Formula	System	Theory	Result
the gas-phase protolysis Ti(CH3CH(CH3)O)4 + N2H4 → Ti(CH3CH(CH3)O)3(NH2NH) + CH3CH(CH3)OH	-	ωB97X-D3(BJ)	newly formed Ti–N bond distance in product 1 1.92 Å; Mayer bond order of the first product's new titanium–nitrogen bond 1.32; net atomic charge of Ti in the first product by Hirshfeld partitioning 0.54 e; new H–O bond length in the second product 0.96 Å; second-product Mayer bond order for the newly created H–O bond 0.98
first intermediate in the aqueous cleavage of the Ti-N bond of TiF3-NH2 (a cluster model of the oxidised surface of a nitride of Ti) by H2O2 (keeping its O-O bond)	3 further explicit waters, etchant at 1 mol/L, a path on which the metal first binds the new group; at this point: with the bond whole and a new group other than water on the metal	B3LYP-D4/C-PCM	interatomic distance r(Ti-N) for the bond to the departing group 2.236 Å